DFT results

| Formula | Symmetry | System | Theory | Remark | Result |
|---|---|---|---|---|---|
| the reaction CH3OH* + Br* → CH3O* + HBr* on Mo(110) | - | - | harmonic transition-state theory on RPBE//rev-vdW-DF2 | - | log10 of the forward rate constant in s⁻¹ (200 °C, per site at unit coverages) -2.3; log10 of the forward rate constant in s⁻¹ (300 °C, per site at unit coverages) 0.3; log10 of the forward rate constant in s⁻¹ (400 °C, per site at unit coverages) 2.1; log10 of the backward rate constant in s⁻¹ (300 °C, per site at unit coverages) 9.9 |
| reaction tmm* → CH2C(CH)CH2* + H* on Ru(10-11) | - | tmm: trimethylenemethane | harmonic transition-state theory on rev-vdW-DF2 | this method missed its lab check on barriers | log10 of the forward rate constant in s⁻¹ (200 °C) 9.1; log10 of the forward rate constant in s⁻¹ (300 °C) 9.9; log10 of the forward rate constant in s⁻¹ (400 °C) 10.4; log10 of the backward rate constant in s⁻¹ (300 °C, per site at unit coverages) 7.6 |
| As substituting for Si at the (101) twin boundary in MnP-type NiSi | - | substituting on the most compressed Si site, one solute atom per 1.01 nm² | DFT-r2SCAN | not checked against measurements | segregation energy from a substitutional site in bulk NiSi (negative if bound) -0.06 eV |
| the gas-phase reaction AlH2(N(CH3)2) → AlH2 + N(CH3)2 | - | - | a collision-limit estimate on CCSD(T)//PBE0-D3(BJ) with Lindemann falloff | not checked against measurements | log10 of an upper bound on the rate constant in s⁻¹ (300 °C, in 100 Pa of N2) -17.6 |
| sublimation 1/2 Al2(C2H6NO)2(Et)4(s) → AlC6H16NO(g) (C2H6NO has SMILES NCC[O-]) | - | molecular solid crystallizing in P21/c, primitive cell containing 2 formula units | r2SCAN-D4//rev-vdW-DF2 | the same calculation in rev-vdW-DF2 missed its lab check on differences between like compounds | static sublimation energy (no vibrations) 154.8 kJ/mol; sublimation enthalpy at 298 K 149.5 kJ/mol |
| a-SiO2 (1.4 free OH nm⁻²) | - | etch step (*O)3SiF + HF(g) → (*O)2SiF2 + *OH (HF breaking the Si-O back bond, with a neighbouring group of the surface as the proton's relay), Si center, neighbors before reaction F (1.58 Å), O (1.62 Å), O (1.64 Å) and O (1.66 Å), scission of the 1.62 Å bond, 1.45 nm² cell | HSE06-D3(BJ)//r2SCAN+rVV10 | not checked against measurements; one patch of a glass that a learned potential made; one site of one small amorphous model; the surface is metastable, as it has a lower form | adsorption energy before reaction (negative if bound) -0.38 eV; reaction energy (from the separated reactants to the product) -1.14 eV |
| cubic silicon | Fd-3m | knocked-on silicon atom, E_PKA = 35.7 eV, one run, T = 0 K, 144 atoms, CN = 4 (Si), initial velocity along [-1 0.03 0.54], 40° off the PKA→bonded neighbor vector, impact parameter b = 1.1 Å to Si 3.7 Å ahead | r2SCAN molecular dynamics | from the last frame, without relaxing | number of vacant Si sites left 1; number of atoms left out of place (interstitial, shifted or on another element's site) 1; number of atoms that took a like atom's site 2; final distance of the struck atom from its site 4.3 Å |
| carbon-depositing step CNH* → NH* + C* on mixed nitrogen/titanium-terminated TiN(100) | - | - | RPBE//rev-vdW-DF2 | not checked against measurements | reaction energy (each species adsorbed separately) 0.88 eV |
| amorphous HfO2 on an amorphous SiO2 substrate | - | Hf atom (bonded to 1 H at 1.96 Å and 6 O at 2.00 to 2.42 Å; bonded to the added H; 0.4 Å into the amorphous HfO2 from the interface) at interstitial H (charge -1; 0.9 Å into the amorphous SiO2 from the interface) in a stack | PBEsol ΔSCF on HSE06 geometries | atoms' shifts narrowly missed their lab check; one small model of the interface; the frozen core made Hf's shifts 21% too large in test molecules; not converged with the cell's size | core-level Hf 4f binding-energy shift (relative to the mean line inside the amorphous HfO2 without the defect) -0.60 eV; initial-state part of the Hf 4f shift (relative to the mean line inside the amorphous HfO2 without the defect) -0.65 eV |
| gas-phase reaction GeH3(SH) → GeH3 + SH | - | - | a collision-limit estimate on ωB97M-V//PBE0-D3(BJ) | not checked against measurements | log10 of an upper bound on the high-pressure rate constant in s⁻¹ (200 °C) -18.4; log10 of an upper bound on the high-pressure rate constant in s⁻¹ (300 °C) -12.2; log10 of an upper bound on the high-pressure rate constant in s⁻¹ (400 °C) -7.9 |
| Hf0.5Zr0.5O2:La (Pca2₁, 6.25% cation-site substitution, 1.56% of O sites vacant for charge balance) | - | (001) epitaxial film, +1% biaxial strain, alloy modeled by one Hf15Zr15La2O63 SQS, polarization reversal of 32 formula units along the lowest path found without constraints | HSE06 on r2SCAN+rVV10 geometries | not checked against measurements | switching barrier 12.6 meV per formula unit |
| a-InGaZnO4 at a low density of 4.75 g/cm³ | - | Ga atom (bonded to 4 O; 3.46 Å from the defect) at interstitial H (charge -1; as H on metal; nearest metals Zn at 1.7 Å, In at 1.8 Å, Zn at 2.9 Å, In at 3.2 Å and Ga at 3.3 Å) | LAK on r2SCAN geometries | such values missed their lab check; a learned potential made the glass; usually not the lowest form at this charge | quadrupole coupling C_Q of ⁷¹Ga 18.3 MHz |
| model 2 of the polar SiO2/4H-SiC interfaces | - | Si atom (bonded to 4 O at 1.59 to 1.62 Å; 4.7 Å into the amorphous SiO2 from the interface at the Si face (0001) of 4H-SiC) in a stack | PBEsol ΔSCF on HSE06 geometries | atoms' shifts narrowly missed their lab check; one small model of the interface; the frozen core made Si's shifts 12% too large in test molecules; includes this model's interface dipole | core-level Si 2p binding-energy shift (relative to the mean line inside the 4H-SiC) 2.29 eV; initial-state part of the Si 2p shift (relative to the mean line inside the 4H-SiC) 0.69 eV; final-state (screening) part of the Si 2p shift (relative to the mean line inside the 4H-SiC) 1.60 eV |
| In-Ga-O in the amorphous phase (In:Ga at. ratio 2:1) | - | O atom (bonded to 1 In and 2 Ga at 1.89 to 2.15 Å), defect-free quenched configuration #2 | DFT-r2SCAN | such values missed their lab check; a learned potential made the glass | quadrupole coupling C_Q of ¹⁷O 4.33 MHz; field-gradient asymmetry η 0.54 |
| bare RuAl (110) substrate | - | Si atom (in C2H6FSi; bonded to F and 2 C, and to Ru of the surface) of reacted SiMe3F (split into C2H6FSi (on Ru) and CH3 (on Ru)), areal coverage of 1.00 per square nanometer | PBEsol ΔSCF on r2SCAN+rVV10 geometries | its lab check passed, but had no case like this; other products may be lower | core-level Si 2p3/2 binding energy (from the Fermi level, calibrated to one measured line) 100.30 eV |
| one Sb atom filling a single Al vacancy 2.5 Å beneath the Al/Sc-terminated (111) facet of Al3Sc | - | - | RPBE on rescaled rev-vdW-DF2 geometries | the same calculation in rev-vdW-DF2 missed its lab check on pure metals | substitution energy (Sb taken from gaseous SbH3 minus 3/2 H2, Al returned to solid Al) -0.74 eV; segregation energy (from the like site 4.9 Å deep, negative if this site is favored) -0.25 eV |